Calculated properties

Crystal  System  Functional  Remark  Harmonic band position averaged over modes with intensities as weights [1/cm]
β-Si3N4(0001) with 6.0 OH/nm² and 6.0 NH/nm²  band of the bend of OH bonded to Si (mixed with the bend of NH bonded to two Si; motion of the slab's own bonds; 9 modes per cell), 1.5 nm² cell  r2SCAN+rVV10  such values missed their lab check in r2SCAN+rVV10  996